First-principles data

According to transition-state theory on rev-vdW-DF2//r2SCAN+rVV10 (no better than guessing on published processes), the initial uptake of SiCl4 with no inhibitor on Si(110), with one H on each top Si atom versus amorphous SiO2 with 4.1 OH per nm² (precursor at 10 Pa) (remark: this method missed its lab check on sticking probabilities; first steps on ideal surfaces, not a film's selectivity; one patch of a glass that a learned potential made; the limits are for a further step that takes 1 s or no time; the reference surface relaxed to a lower form; the slab has a lower form; this approach missed its lab check on selectivity) has a lower limit of log10 of the uptake rate on H-terminated Si(110) over that on SiO2 (400 °C) of -12.4, a lower limit of log10 of the uptake rate on H-terminated Si(110) over that on SiO2 (500 °C) of -10.7, a lower limit of log10 of the uptake rate on H-terminated Si(110) over that on SiO2 (600 °C) of -9.3, a upper limit of log10 of the uptake rate on H-terminated Si(110) over that on SiO2 (400 °C) of -6.5, a upper limit of log10 of the uptake rate on H-terminated Si(110) over that on SiO2 (500 °C) of -5.6 and a upper limit of log10 of the uptake rate on H-terminated Si(110) over that on SiO2 (600 °C) of -4.9.